Computed values

AM05 run on orthorhombic Ba4 Ge1 Pb2 Si1 Zn4 in Imm2, orthorhombic (remark: doubtful: it includes the strain energy of another functional's geometry) finished: formation energy = -0.37 eV/atom